* the transition state for diffusion of H into the Rh(111) surface, the most weakly bound atom of an adsorbed layer of 14.2 H atoms/nm² (8 per cell), with the others left on the surface, between its most stable site on the surface and that up to 2.15 Å deep: rev-vdW-DF2 height of H relative to the top atomic plane of the clean surface -0.16 Å, nearest-neighbor H–Rh distance 1.67 Å, distance from H to its nearest H neighbor in the adlayer 2.97 Å, Bader charge of the hydrogen atom -0.12 e
* H absorbed interstitially just under the Al-terminated RuAl(100) surface, H adlayer at 9.8 at./nm² (7 at./cell), most weakly held atom buried at its energetically preferred site 2.15–4.3 Å down, rest of the layer still on the surface: rev-vdW-DF2 height of H relative to the top atomic plane of the clean surface -4.25 Å, nearest-neighbor H–Ru distance 1.68 Å, nearest-neighbor H–Al distance 1.85 Å, distance from H to its nearest H neighbor in the adlayer 4.99 Å, Bader charge of the hydrogen atom -0.50 e
* interstitial H in the Ir(100) subsurface, H in its lowest-energy position at 2.15–4.3 Å depth, 1.7 atoms nm⁻²: rev-vdW-DF2 (remark: the real surface reconstructs, unlike this one) height of H relative to the top atomic plane of the clean surface -3.67 Å, nearest-neighbor H–Ir distance 1.92 Å, Bader charge of the hydrogen atom 0.01 e
* H absorbed interstitially just under the Si-terminated IrSi(011) surface, axes b < a < c, 1.3 H atoms/nm², most stable site 2.15 to 4.3 Å deep: rev-vdW-DF2 height of H relative to the top atomic plane of the clean surface -4.56 Å, nearest-neighbor H–Ir distance 1.81 Å, Bader charge of the hydrogen atom -0.05 e
* H in place of one Ir atom 2.3 Å below the Al/Ir-terminated IrAl(110) surface, H sits at the side of the vacancy, whose formation is included: rev-vdW-DF2 height of H relative to the top atomic plane of the clean surface -2.17 Å, H off-centering distance 1.38 Å, nearest-neighbor H–Ir distance 1.66 Å, Bader charge of the hydrogen atom -0.37 e, maximum host-atom displacement 0.13 Å